First-principles data

RPBE on rescaled r²SCAN geometries gives (100) cleavage through a layer of substitutional Mn on Cu sites in Cu (copper) in Fm$\bar{3}$m, cubic (Mn areal density 3.92 nm⁻², i.e. 1 per 4 in-plane primitive cells, uncharged cell, interlayer spacing 1.79 Å at the cut) (remark: the same calculation in r2SCAN missed its lab check) a relaxed ΔW$_{sep}$ per Mn atom (bulk-to-surface E$_{seg}$, negative if embrittling) of 0.10 eV and a relative change in relaxed W$_{sep}$ vs. the pure crystal of 2.5 %.